Computed values

Within HSE06 on r²SCAN geometries, an O atom (bonded to 3 Ga; 3.81 Å from the defect) at an O vacancy holding two H (charge 0; as two H on metals; the missing O was bonded to 1 In, 2 Ga and 1 Zn; nearest metals Zn at 1.9 Å, Ga at 2.0 Å, In at 2.2 Å, Ga at 3.0 Å and Ga at 3.2 Å) in amorphous InGaZnO_x (In/Ga/Zn molar ratio 1/2/1) (remark: such values missed their lab check; a learned potential made the glass; includes a lasting rearrangement of the glass) is found to have a quadrupole coupling C_Q of ¹⁷O of 5.42 MHz.
SiH₃I* dissociation to SiH₂I* + H* on Si-terminated PtSi(011) (cell axes ordered b < a < c) was studied in optB88-vdW//rev-vdW-DF2 (remark: not checked against measurements), where its reaction energy (each species adsorbed separately) equals -1.26 eV.
Within RPBE//r²SCAN+rVV10, a neutral As atom on Si's site in biaxially strained H-covered Si(001)-(2×1), ε = +1.5% (surface supercell of 2.44 nm²) (remark: r2SCAN+rVV10 missed its lab check) is found to have a segregation energy from the ninth atomic layer to the sixth atomic layer (negative if favourable) of 0.01 eV and a segregation energy from the ninth atomic layer to the top atomic layer, with that site's H gone to the gas as ½ H2 (negative if favourable) of -1.05 eV.
Within r²SCAN+rVV10, tricarbonyl(cycloheptatriene)molybdenum adsorbed on amorphous Ta₂O₅ surface bearing 4.7 OH groups per nm² (supercell area of 1.27 nm²) (remark: one patch of a glass that a learned potential made; the slab has a lower form) is found to have a change in the cell's dipole moment on adsorption (positive if its positive end points outward) of -0.39 e Å, a zero-point correction to the adsorption energy of 0.05 eV and a harmonic entropy of adsorption (250 °C, 1 bar) of -208 J/(mol K).
Within ωB97M-V//PBE0-D3(BJ), the gas-phase reaction Fe(dmamp)2 → Fe(dmamp) + dmamp (dmamp: 1-dimethylamino-2-methyl-2-propoxo) (remark: not checked against measurements; the functionals disagree widely; a ground state's spin is unsure) is found to have a bond dissociation enthalpy at 298 K of 476.2 kJ/mol, a Gibbs energy of reaction at 298 K and 1 bar of 410 kJ/mol, a Gibbs energy of reaction at 500 K and 1 bar of 362 kJ/mol and a Gibbs energy of reaction at 700 K and 1 bar of 314 kJ/mol.
Within DFT-PBEsol, polar o-HfO₂ with 3.12% of the cations replaced by Sr and 1.56% of the O sites left vacant as compensation (film orientation (001), biaxial strain +1%, alloy model: one Hf₃₁SrO₆₃ SQS, domain state: single, tensor axes: 1 = long axis, 3 = P direction from the fluorite reference) (remark: not checked against measurements) is found to have a piezoelectric constant d33,f of a clamped film (along its normal) of -4.55 pm/V.
An O atom (bonded to 1 Ga and 2 Zn; 2.71 Å from the defect) at an O vacancy holding one H (charge -1; as H on metal; the missing O was bonded to 1 In, 1 Ga and 2 Zn; nearest metals In at 1.7 Å, In at 2.1 Å, Zn at 2.2 Å, Ga at 2.7 Å and Zn at 3.2 Å) in amorphous InGaZnO_x (In/Ga/Zn molar ratio 1/1/2) was studied in LAK on r²SCAN geometries (remark: such values missed their lab check; a learned potential made the glass; metals trap two of the electrons, and in HSE06 such forms are almost never as stable as charge +1; includes a lasting rearrangement of the glass), where its quadrupole coupling C_Q of ¹⁷O equals 5.06 MHz.
Within RPBE//r²SCAN+rVV10, an inhibitor layer of isopropanol (bound by iPrOH → C3H7O* + ½ H2) on bare TiN(100) (1.78 nm² cell) (remark: r2SCAN+rVV10 missed its lab check on layers' densities and losses; its electronic state is in doubt) is found to have a reaction energy per added molecule (from 0 to 0.6 per nm²) of -0.49 eV, a reaction energy per added molecule (from 0.6 to 1.1 per nm²) of -0.63 eV, a reaction energy per added molecule (from 1.1 to 1.7 per nm²) of -0.42 eV, a reaction energy per added molecule (from 1.7 to 2.2 per nm²) of -0.45 eV, a reaction energy per added molecule (from 2.2 to 2.8 per nm²) of -0.73 eV and a reaction energy per added molecule (from 2.8 to 3.4 per nm²) of -0.30 eV.